Within LAK on r²SCAN geometries, an O atom (bonded to 1 In and 2 Ga; 2.34 Å from the defect) at an O vacancy with one H 2.9 Å away (charge -1; as H on metal; the missing O was bonded to 1 In and 2 Ga; the metals nearest to the vacant site are Ga at 1.4 Å, Ga at 1.6 Å, In at 2.2 Å, Ga at 2.8 Å and Ga at 3.5 Å) in amorphous In-Ga-Zn oxide (In:Ga:Zn = 2:3:1) (remark: such values missed their lab check; a learned potential made the glass; metals trap two of the electrons, and in HSE06 such forms are almost never as stable as charge +1) is found to have a C_Q(¹⁷O) of 5.74 MHz. An O atom (bonded to 1 In and 3 Zn; 3.29 Å from the defect) at an O vacancy with one H 2.0 Å away (charge -1; as H on metal; the missing O was bonded to 1 In and 3 Zn; the metals nearest to the vacant site are In at 1.6 Å, Zn at 1.9 Å, Zn at 2.1 Å, Zn at 2.6 Å and Zn at 3.3 Å) in amorphous In-Zn oxide (In:Zn = 1:1) was studied in r2SCAN (remark: such values missed their lab check; a learned potential made the glass; it may ionize in a larger cell; metals trap two of the electrons, and in HSE06 such forms are almost never as stable as charge +1), where its C_Q(¹⁷O) equals 2.92 MHz and its asymmetry parameter η of the electric field gradient tensor equals 0.22. Within LAK on r²SCAN geometries, an O atom (bonded to 2 In and 1 Ga; 2.98 Å from the defect) at an O vacancy holding one H (charge -1; as H on metal; the missing O was bonded to 3 In and 1 Ga; nearest metals In at 1.6 Å, Ga at 1.7 Å, In at 2.4 Å, In at 2.4 Å and Ga at 3.6 Å) in In-Ga-O in the amorphous phase (In:Ga at. ratio 1:1) (remark: such values missed their lab check; a learned potential made the glass; metals trap two of the electrons, and in HSE06 such forms are almost never as stable as charge +1) is found to have a C_Q(¹⁷O) of 4.87 MHz. An O atom (bonded to 1 In, 1 Ga and 1 Zn; 2.80 Å from the defect) at an O vacancy (charge +2; the missing O was bonded to 1 In, 1 Ga and 1 Zn; nearest metals Zn at 2.7 Å, Zn at 2.7 Å, Ga at 2.8 Å, In at 3.1 Å and Ga at 3.6 Å) in amorphous In-Ga-Zn oxide (In:Ga:Zn = 2:1:2) was studied in r2SCAN (remark: such values missed their lab check; a learned potential made the glass; includes a lasting rearrangement of the glass), where its C_Q(¹⁷O) equals 5.34 MHz and its asymmetry parameter η of the electric field gradient tensor equals 0.56. Within r2SCAN, an O atom (bonded to 2 Ga and 1 Zn; 3.04 Å from the defect) at an O vacancy holding one H (charge -1; as H on metal; the missing O was bonded to 1 In, 1 Ga and 2 Zn; nearest metals In at 1.6 Å, Ga at 1.6 Å, Zn at 2.5 Å, Ga at 2.9 Å and Zn at 2.9 Å) in non-crystalline In–Ga–Zn oxide with [In]:[Ga]:[Zn] = 1:1:2 (remark: such values missed their lab check; a learned potential made the glass; metals trap two of the electrons, and in HSE06 such forms are almost never as stable as charge +1) is found to have a C_Q(¹⁷O) of 5.05 MHz and an asymmetry parameter η of the electric field gradient tensor of 0.51. Within HSE06 on r²SCAN geometries, an O atom (bonded to 3 In and 1 Zn; to 2 In and 1 Zn without the defect; 2.60 Å from the defect) at an O vacancy holding one H (charge +1; as H on metal; the missing O was bonded to 3 In and 1 Zn; nearest metals Zn at 2.0 Å, In at 2.1 Å, In at 2.2 Å, In at 2.8 Å and In at 3.5 Å) in amorphous In-Zn oxide (In:Zn = 2:1) (remark: such values missed their lab check; a learned potential made the glass) is found to have a C_Q(¹⁷O) of 3.30 MHz. An O atom (bonded to 2 In, 1 Ga and 1 Zn; 3.10 Å from the defect) at an O vacancy (charge 0; the missing O was bonded to 1 In, 1 Ga and 1 Zn; nearest metals Ga at 1.7 Å, Zn at 1.7 Å, In at 2.2 Å, In at 3.0 Å and Zn at 3.3 Å) in amorphous In-Ga-Zn oxide (In:Ga:Zn = 2:1:3) was studied in r2SCAN (remark: such values missed their lab check; a learned potential made the glass), where its C_Q(¹⁷O) equals -1.44 MHz and its asymmetry parameter η of the electric field gradient tensor equals 0.68. An O atom (bonded to 1 In, 2 Ga and 1 Zn at 1.88 to 2.18 Å) in non-crystalline In–Ga–Zn oxide with [In]:[Ga]:[Zn] = 1:2:1 (non-defective cell, melt-quench realization 8) was studied in LAK on r²SCAN geometries (remark: such values missed their lab check; a learned potential made the glass), where its C_Q(¹⁷O) equals 3.49 MHz. An O atom (bonded to 3 Ga at 1.85 to 1.98 Å) in amorphous In-Ga oxide (In:Ga = 1:5) (defect-free, quenched sample 5) was studied in r²SCAN with semicore states (remark: such values missed their lab check; a learned potential made the glass), where its C_Q(¹⁷O) equals 5.60 MHz. Within r2SCAN, an O atom (bonded to 1 In and 3 Zn; 2.79 Å from the defect) at an O vacancy with one H 4.0 Å away (charge -1; as H on metal; the missing O was bonded to 2 Ga and 2 Zn; the metals nearest to the vacant site are Ga at 1.3 Å, Zn at 1.8 Å, Zn at 2.0 Å, Zn at 3.1 Å and Ga at 3.6 Å) in amorphous In-Ga-Zn oxide (In:Ga:Zn = 1:3:6) (remark: such values missed their lab check; a learned potential made the glass; metals trap two of the electrons, and in HSE06 such forms are almost never as stable as charge +1; includes a lasting rearrangement of the glass) is found to have a C_Q(¹⁷O) of 3.73 MHz and an asymmetry parameter η of the electric field gradient tensor of 0.15. An O atom (bonded to 2 Ga and 1 Zn; 3.25 Å from the defect) at an O vacancy holding one H (charge -1; as H on metal; the missing O was bonded to 1 In, 2 Ga and 1 Zn; nearest metals Ga at 1.7 Å, Zn at 2.1 Å, In at 2.3 Å, Ga at 2.6 Å and Ga at 3.4 Å) in non-crystalline In–Ga–Zn oxide with [In]:[Ga]:[Zn] = 1:4:1 was studied in r2SCAN (remark: such values missed their lab check; a learned potential made the glass; metals trap two of the electrons, and in HSE06 such forms are almost never as stable as charge +1; includes a lasting rearrangement of the glass; the sign means little, as η is near 1), where its C_Q(¹⁷O) equals 3.89 MHz and its asymmetry parameter η of the electric field gradient tensor equals 0.90. Within r²SCAN with semicore states, an O atom (bonded to 1 In and 3 Zn at 2.01 to 2.19 Å) in In-Zn-O in the amorphous phase (In:Zn at. ratio 1:5) (non-defective cell, melt-quench realization 4) (remark: such values missed their lab check; a learned potential made the glass) is found to have a C_Q(¹⁷O) of -4.06 MHz.